According to HSE06, La2FeRuAl6 in P4/mmm (2 + 2 superlattice) has a D(E) averaged from about 0.4 eV below to about 0.4 eV above E$_{F}$ of 0.239 states/eV per atom.

At the LDA level, Ag1 Bi1 in Pmma shows a D(E) averaged from about 0.4 eV below to about 0.4 eV above E$_{F}$ of 0.421 states/eV per atom.